Calculated properties

At the r2SCAN+rVV10 level, charge-compensated Mg-doped HfO2, space group Pbcn (No. 60), 3.12% cation-site doping, 1.56% of O sites vacant (clamped to the polar phase's (001) plane at 0% biaxial strain, in its own lowest orientation, one quasi-random Hf31MgO63 cell) (remark: not checked against measurements) shows a calculated band gap (counting any defect levels) of 4.4 eV.

According to HSE06 on r2SCAN+rVV10 geometries, layer-ordered wurtzite GaN with Sc on 41.7% of cation sites, all in every second (0001) cation layer (stress-free, Ga28Sc20N48 cell) (remark: this method missed its lab check) has a calculated band gap (counting any defect levels) of 3.5 eV.

At the r2SCAN+rVV10 level, the (21-30) 180° domain wall in wurtzite AlN (an IDB* with a kink every 2½ cells, whose step moves those kinks, at +5% biaxial strain across the polar axis) (remark: not checked against measurements; small changes of the gap are unreliable) shows a calculated band gap (of a single domain, on the supercell's k-mesh) of 3.9 eV, a calculated band gap (with the walls, on the supercell's k-mesh) of 3.8 eV, a valence band edge relative to a single domain's of 0.06 eV and a conduction band edge relative to a single domain's of -0.03 eV.

At the HSE06 on r2SCAN+rVV10 geometries level, wurtzite AlN with Ca on 8.33% of the cation sites and Ti on 8.33% of the cation sites ((0001) film at -2% biaxial strain, one quasi-random Al40Ca4Ti4N48 cell) (remark: this method missed its lab check) shows a calculated band gap (counting any defect levels) of 2.9 eV.

According to HSE06 on r2SCAN+rVV10 geometries, zinc blende AlN doped with 25% Sc on the cation sites (stress-free, one quasi-random Al36Sc12N48 cell) (remark: this method missed its lab check) has a calculated band gap (counting any defect levels) of 4.2 eV.

At the HSE06 on r2SCAN+rVV10 geometries level, titanium-doped HfO2 in the polar Pca2_1 phase, Ti on 6.25% of cation sites ((001) film at -2% biaxial strain, one quasi-random Hf30Ti2O64 cell) (remark: not checked against measurements) shows a calculated band gap (counting any defect levels) of 4.7 eV.

At the HSE06 on r2SCAN+rVV10 geometries level, polar o-HfO2 co-doped on the cation sublattice with La (3.12%) and Ta (3.12%) (stress-free, one quasi-random Hf30LaTaO64 cell, uniform polarization reversal with oxygen crossing the cation planes, through Pbcm) shows a calculated band gap (at the transition state) of 5.3 eV.

At the DD-PBE0 on r2SCAN+rVV10 geometries level, perovskite BaTiO3 with 1 Ba for Ti and 1 O vacancy in 8 formula units (lowest arrangement found, stress-free, space group Cm) (remark: not checked against measurements) shows a calculated band gap of 4.3 eV.

According to HSE06 on r2SCAN+rVV10 geometries, zinc blende AlN doped with 8.33% La on the cation sites (stress-free, one quasi-random Al44La4N48 cell) (remark: this method missed its lab check) has a calculated band gap (counting any defect levels) of 3.8 eV.

At the HSE06 level, wurtzite Al0.67Sc0.33N with Ge on 18.8% of the cation sites and compensating vacancies on 6.25% of the cation sites (stress-free, one quasi-random Al20Sc16Ge9N48 cell) (remark: this method missed its lab check) shows a calculated band gap (counting any defect levels) of 3.4 eV.

At the HSE06 on r2SCAN+rVV10 geometries level, polar orthorhombic (Pca21) Hf0.5Zr0.5O2 with Yb on 12.5% of the cation sites and compensating vacancies on 3.12% of the O sites (stress-free, one quasi-random Hf14Zr14Yb4O62 cell, uniform polarization reversal with the polar and spacer layers swapping roles) (remark: 4f levels left out) shows a calculated band gap (at the transition state) of 5.3 eV.

According to HSE06 on r2SCAN+rVV10 geometries, tetragonal (P42/nmc) Hf0.5Zr0.5O2 with Sr on 3.12% of the cation sites and compensating vacancies on 1.56% of the O sites (clamped to the polar phase's (001) plane at -1% biaxial strain, in its own lowest orientation, one quasi-random Zr16Hf15SrO63 cell) (remark: not checked against measurements) has a calculated band gap (counting any defect levels) of 5.7 eV.

According to HSE06 on r2SCAN+rVV10 geometries, cerium-doped Hf0.5Zr0.5O2 in the polar Pca2_1 phase, Ce on 6.25% of cation sites ((001) film at +1% biaxial strain, one quasi-random Hf15Zr15Ce2O64 cell, uniform polarization reversal through the tetragonal structure) (remark: the tetragonal structure is no minimum here, so the path may pass by others) has a calculated band gap (at the transition state) of 4.2 eV.

According to HSE06 on r2SCAN+rVV10 geometries, boron-doped wurtzite AlN, 25% of cation sites, column-ordered along the c direction (stress-free, Al36B12N48 cell) (remark: this method missed its lab check) has a calculated band gap (counting any defect levels) of 5.9 eV.

According to HSE06 on r2SCAN+rVV10 geometries, Pca2₁ HfO2 with 3.12% Ca on cation sites, compensated by vacancies on 1.56% of O sites ((111) film at +3% biaxial strain, one quasi-random Hf31CaO63 cell, uniform polarization reversal with the polar and spacer layers swapping roles) (remark: another path to the same state is lower) has a calculated band gap (at the transition state) of 5.4 eV.

At the HSE06 on r2SCAN+rVV10 geometries level, Gd,Sc-codoped t-Hf0.5Zr0.5O2 (P42/nmc) with 6.25% Gd and 6.25% Sc on the cation sublattice and 3.12% of O sites vacant for charge compensation (stress-free, one quasi-random Hf14Zr14Gd2Sc2O62 cell) (remark: not checked against measurements; 4f levels left out) shows a calculated band gap (counting any defect levels) of 5.7 eV.

At the HSE06 on r2SCAN+rVV10 geometries level, a 3-layer stack of GaSe in AbbA CaaC AbbA stacking (sites lettered from the bottom, anions in capitals) (remark: not checked against measurements) shows a calculated band gap of 2.2 eV.

According to HSE06 on r2SCAN+rVV10 geometries, polar orthorhombic (Pca21) ZrO2 with Ta on 12.5% of the cation sites and compensating vacancies on 3.12% of the cation sites (stress-free, one quasi-random Zr27Ta4O64 cell, lowest unconstrained path found for polarization reversal in 32 formula units) has a calculated band gap (at the transition state) of 5.4 eV.

According to HSE06 on r2SCAN+rVV10 geometries, t-ZrO2 (space group P42/nmc) with 6.25% Si placed in adjacent cation planes in turn, the planes perpendicular to c of the polar phase (stress-free, Zr30Si2O64 cell) (remark: not checked against measurements) has a calculated band gap (counting any defect levels) of 5.8 eV.

According to HSE06 on r2SCAN+rVV10 geometries, polar orthorhombic (Pca21) HfO2 with La on 3.12% of the cation sites and Nb on 3.12% of the cation sites (stress-free, one quasi-random Hf30LaNbO64 cell, uniform polarization reversal with the polar and spacer layers swapping roles) (remark: another path to the same state is lower) has a calculated band gap (at the transition state) of 5.0 eV.

At the HSE06 on r2SCAN+rVV10 geometries level, ZrO2 in space group Pca2₁ (No. 29) (stress-free) shows a calculated band gap of 5.5 eV.

At the HSE06 on r2SCAN+rVV10 geometries level, α-PbO2-type TiO2 with 6 Sn for Ti in 8 formula units (one quasi-random cell, stress-free, space group Pc) (remark: not checked against measurements; the α-PbO2-type cell's phonons weren't tested) shows a calculated band gap of 4.2 eV.

According to HSE06 on r2SCAN+rVV10 geometries, tetragonal (P42/nmc) ZrO2 with Dy on 12.5% of the cation sites and compensating vacancies on 3.12% of the O sites (stress-free, one quasi-random Zr28Dy4O62 cell) (remark: not checked against measurements; 4f levels left out) has a calculated band gap (counting any defect levels) of 5.6 eV.

At the r2SCAN level, charge-compensated Ga-doped tetragonal Hf0.5Zr0.5O2 (P42/nmc) with Ga on 6.25% of cation sites and vacancies on 1.56% of O sites (clamped to the polar phase's (001) plane at -1% biaxial strain, in its own lowest orientation, one quasi-random Hf15Zr15Ga2O63 cell) (remark: not checked against measurements; the tetragonal cell has distorted in this method) shows a calculated band gap (counting any defect levels) of 4.7 eV.

According to LDA, ZrO2 in the antipolar Pbca structure with a cation-site Ti doping level of 6.25% (clamped to the polar phase's (111) plane at +3% biaxial strain, in its own lowest orientation, one quasi-random Zr30Ti2O64 cell) (remark: not checked against measurements) has a calculated band gap (counting any defect levels) of 2.9 eV.

According to HSE06 on r2SCAN+rVV10 geometries, Al–Ce co-doped polar o-phase Hf0.5Zr0.5O2 (Pca2_1) with Al on 6.25% and Ce on 3.12% of cation sites, compensated by vacancies on 1.56% of O sites (stress-free, one quasi-random Zr15Hf14Al2CeO63 cell, lowest unconstrained path found for polarization reversal in 32 formula units) has a calculated band gap (at the transition state) of 3.7 eV.

At the LDA level, polar orthorhombic (Pca21) ZrO2 with Ce on 12.5% of the cation sites, with the dopants filling adjacent cation planes in turn, normal to the polar phase's b axis (stress-free, Zr28Ce4O64 cell) (remark: not checked against measurements) shows a calculated band gap (counting any defect levels) of 2.1 eV.

According to HSE06 on r2SCAN+rVV10 geometries, charge-compensated Sr-doped tetragonal ZrO2 (P42/nmc) with Sr on 3.12% of cation sites and vacancies on 1.56% of O sites (clamped to the polar phase's (111) plane at -1% biaxial strain, in its own lowest orientation, one quasi-random Zr31SrO63 cell) (remark: not checked against measurements) has a calculated band gap (counting any defect levels) of 5.6 eV.

According to HSE06 on r2SCAN+rVV10 geometries, polar orthorhombic (Pca21) Hf0.5Zr0.5O2 with Gd on 6.25% of the cation sites and compensating vacancies on 1.56% of the O sites ((001) film at -1% biaxial strain, one quasi-random Hf15Zr15Gd2O63 cell) (remark: not checked against measurements; 4f levels left out) has a calculated band gap (counting any defect levels) of 4.9 eV.

At the HSE06 on r2SCAN+rVV10 geometries level, wurtzite ZnO with 50% Be on the cation sublattice (stress-free, one quasi-random Zn24Be24O48 cell) (remark: this method missed its lab check) shows a calculated band gap (counting any defect levels) of 4.4 eV.

At the HSE06 on r2SCAN+rVV10 geometries level, polar o-HfO2 co-doped on the cation sublattice with Al (6.25%) and Nb (6.25%) ((001) film at 0% biaxial strain, one quasi-random Hf28Al2Nb2O64 cell) (remark: not checked against measurements) shows a calculated band gap (counting any defect levels) of 4.7 eV.

According to HSE06 on r2SCAN+rVV10 geometries, wurtzite GaN with Sr on 25% of the cation sites and Sn on 25% of the cation sites (stress-free, one quasi-random Ga24Sr12Sn12N48 cell) (remark: this method missed its lab check; a structure has almost no gap, so the k-mesh may be too coarse) has a calculated band gap (counting any defect levels) of 0.7 eV.